Computed values

Calculations on one Re atom on free-standing monolayer h-BN with a four-atom hole (one N and its three neighbours) whose 6 rim atoms are replaced by O with rev-vdW-DF2 on r2SCAN+rVV10 geometries (remark: the same calculation in r2SCAN+rVV10 missed its lab check) yield an energy of the lowest-energy site referenced to the adatom on the pristine sheet of -0.05 eV and a ΔETS for passing through the sheet (ref. adatom on pristine sheet) of 1.51 eV.
Calculations on Re/1H-TaS2 free-standing monolayer with one S2 double vacancy, both S atoms of a column removed (one Re atom) with r2SCAN+rVV10 on rev-vdW-DF2 geometries (remark: this method missed its lab check; noisy, as this method makes the sheet falsely magnetic) yield an energy of the lowest-energy site referenced to the adatom on the pristine sheet of -1.21 eV and a ΔETS for passing through the sheet (ref. adatom on pristine sheet) of 1.25 eV.
Calculations on one Re atom on free-standing monolayer 1H-WSe2 with one W vacancy with HSE06+rVV10 on r2SCAN+rVV10 geometries (remark: the same calculation in r2SCAN+rVV10 missed its lab check) yield an energy of the lowest-energy site referenced to the adatom on the pristine sheet of -11.81 eV.
With RPBE on r2SCAN+rVV10 geometries, we obtain for lone rhenium atom on a free-standing one-layer 1T-HfS2 membrane with two S vacancies, one in each face and as near each other as possible (remark: the same calculation in r2SCAN+rVV10 missed its lab check) an energy of the lowest-energy site referenced to the adatom on the pristine sheet of -1.37 eV and a ΔETS for passing through the sheet (ref. adatom on pristine sheet) of -0.15 eV.
With HSE06+rVV10 on r2SCAN+rVV10 geometries, we obtain for Re single atom on a free-standing 1H-MoS2 monolayer with a single O-for-S substitution in the top S layer (remark: the same calculation in r2SCAN+rVV10 missed its lab check) an energy of the lowest-energy site referenced to the adatom on the pristine sheet of -1.93 eV and a ΔETS for passing through the sheet (ref. adatom on pristine sheet) of 0.83 eV.
Calculations on single Re atom on suspended graphene with a hexavacancy (one C6 ring missing) whose 6 rim atoms are each saturated with one F with rev-vdW-DF2 on r2SCAN+rVV10 geometries (remark: the same calculation in r2SCAN+rVV10 missed its lab check; a lower state that displaces an atom of the sheet isn't counted) yield an energy of the lowest-energy site referenced to the adatom on the pristine sheet of -0.52 eV.
With RPBE on r2SCAN+rVV10 geometries, we obtain for lone rhenium adatom on suspended monolayer 1H-WS2 with a tungsten monovacancy (remark: the same calculation in r2SCAN+rVV10 missed its lab check) an energy of the lowest-energy site referenced to the adatom on the pristine sheet of -10.98 eV.